DFT results

According to B2GP-PLYP-D3(BJ)//ωB97X-D3(BJ), the gas-phase dissociative ionization e⁻ + AlH(NHtBu) → AlH + NHtBu⁺ (rearranged) + 2 e⁻ (remark: not checked against measurements) has a thermochemical threshold at 0 K of 7.79 eV.

At the ωB97M-V//ωB97X-D3(BJ) level, the gas-phase dissociative electron attachment e⁻ + GaMe2(dmae) → GaMe2 + dmae⁻ (dmae: 2-dimethylaminoethoxo) (remark: not checked against measurements) shows a thermochemical threshold at 0 K of 2.98 eV.

At the B2GP-PLYP-D3(BJ)//ωB97X-D3(BJ) level, the gas-phase dissociative electron attachment e⁻ + TiF3(OH) → TiF3⁻ + OH (remark: not checked against measurements) shows a thermochemical threshold at 0 K of 3.68 eV.

According to CCSD(T)//ωB97X-D3(BJ), the gas-phase dissociative electron attachment e⁻ + AlMe2F → AlMe2 + F⁻ (remark: not checked against measurements) has a thermochemical threshold at 0 K of 3.62 eV.

According to r²SCAN-D4//ωB97X-D3(BJ), the gas-phase dissociative electron attachment e⁻ + GeCl2(NCMe) → GeCl2⁻ + MeCN (NCMe: acetonitrile) (remark: not checked against measurements) has a thermochemical threshold at 0 K of -1.03 eV.

According to PBE0-D3(BJ)//ωB97X-D3(BJ), the gas-phase dissociative electron attachment e⁻ + MgCl(OtBu) → MgCl + OtBu⁻ (remark: not checked against measurements) has a thermochemical threshold at 0 K of 2.19 eV.

According to r²SCAN-D4//ωB97X-D3(BJ), the gas-phase dissociative ionization e⁻ + ScCl2(NEtMe) → ScCl2 + NEtMe⁺ (rearranged) + 2 e⁻ (remark: not checked against measurements) has a thermochemical threshold at 0 K of 9.15 eV.

At the CCSD(T)//ωB97X-D3(BJ) level, the gas-phase dissociative electron attachment e⁻ + MoMeCl → MoCl⁻ + CH3 (remark: not checked against measurements; a ground state's spin is unsure) shows a thermochemical threshold at 0 K of 1.08 eV.

At the r²SCAN-D4//ωB97X-D3(BJ) level, the gas-phase dissociative electron attachment e⁻ + CFBr3 → CFBr2⁻ + Br (remark: not checked against measurements) shows a thermochemical threshold at 0 K of 0.09 eV.

At the r²SCAN-D4//ωB97X-D3(BJ) level, the gas-phase dissociative electron attachment e⁻ + SiHFClBr → SiFClBr + H⁻ (remark: not checked against measurements) shows a thermochemical threshold at 0 K of 3.05 eV.

At the r²SCAN-D4//ωB97X-D3(BJ) level, dissociative electron attachment to gas-phase BI yielding I⁻ and B (remark: not checked against measurements) shows a thermochemical threshold at 0 K of 0.47 eV.

At the CCSD(T)//ωB97X-D3(BJ) level, the gas-phase ion-pair dissociation e⁻ + MoH(CO)3 → Mo(CO)3⁺ + H⁻ + e⁻ (remark: not checked against measurements) shows a thermochemical threshold at 0 K of 9.02 eV.